Simulation summary

A Zn atom (bonded to 4 O; to 5 O without the defect; 2.51 Å from the defect) at an O vacancy holding one H (charge +1; as H on metal; the missing O was bonded to 2 Ga and 2 Zn; nearest metals Ga at 1.8 Å, Ga at 2.3 Å, Zn at 2.3 Å, Zn at 2.5 Å and Zn at 3.2 Å) in amorphous In-Ga-Zn oxide (In:Ga:Zn = 1:3:6) was studied in HSE06 on r2SCAN geometries (remark: such values missed their lab check; a learned potential made the glass), where its ⁶⁷Zn quadrupole coupling C_Q (eQV_zz/h) equals 30.8 MHz. A Zn atom (bonded to 4 O; 2.45 Å from the defect) at interstitial H (charge +1; as a hydroxyl; nearest metals Zn at 2.4 Å, In at 2.6 Å, Ga at 2.7 Å, In at 3.1 Å and In at 3.1 Å) in amorphous indium gallium zinc oxide with an atomic ratio of In:Ga:Zn = 3:1:1 was studied in HSE06 on r2SCAN geometries (remark: such values missed their lab check; a learned potential made the glass), where its ⁶⁷Zn quadrupole coupling C_Q (eQV_zz/h) equals -28.5 MHz. Within r²SCAN, a Zn atom (bonded to 4 O; 2.42 Å from the defect) at an O vacancy (charge +2; the missing O was bonded to 1 In, 1 Ga and 2 Zn; nearest metals Ga at 1.9 Å, In at 2.4 Å, Zn at 2.4 Å, Zn at 2.9 Å and Zn at 3.0 Å) in amorphous indium gallium zinc oxide with an atomic ratio of In:Ga:Zn = 3:1:2 (remark: such values missed their lab check; a learned potential made the glass; includes a lasting rearrangement of the glass; the sign means little, as η is near 1) is found to have a ⁶⁷Zn quadrupole coupling C_Q (eQV_zz/h) of -26.8 MHz and an asymmetry parameter η of the electric field gradient tensor of 0.92. A Zn atom (neighbours O at 1.82, 1.89 and 2.06 Å; nearest metal Ga at 2.97 Å; 1.95 Å from the defect) at an O vacancy (charge +2; the missing O was bonded to 1 In, 1 Ga and 2 Zn; nearest metals Zn at 2.0 Å, Ga at 2.1 Å, Zn at 2.1 Å, In at 2.9 Å and Zn at 3.1 Å) in reduced-density amorphous InGaZnO$_4$ (ρ = 4.75 g cm⁻³) was studied in r²SCAN (remark: such values missed their lab check; a learned potential made the glass; the sign means little, as η is near 1), where its ⁶⁷Zn quadrupole coupling C_Q (eQV_zz/h) equals 46.6 MHz and its asymmetry parameter η of the electric field gradient tensor equals 0.94.